Computed values

crystal; symmetry; system; theory; remark; result
Pd2Co6GeSi7; Pm; -; PET-OMat-S (machine-learned potential); without LO-TO splitting; ω_max(Γ) 427 cm-1
Co₁₀B₄CTe; I422, No. 97; -3% biaxial strain in the (001) plane, other dimensions held; DFT-PBE; -; "mean distance to the closest neighbouring atom 2.009 angstrom; distance from carbon to the closest atom in its first coordination shell 2.051 angstrom; longest C–X distance (X = first-shell neighbor) 2.051 angstrom"
Sn3GeO8; C2/m; +4.5% biaxial strain in the (010) plane, other dimensions held; PET-OMat-S (machine-learned potential); -; "E_strained − E_unstrained 43.79 meV/atom; mean in-plane normal stress in the tension-positive convention 11.26 GPa"
Na₂SbNbO₆; P4/mmm, No. 123; -; DFT-PBEsol; -; electron effective mass 0.26 m_e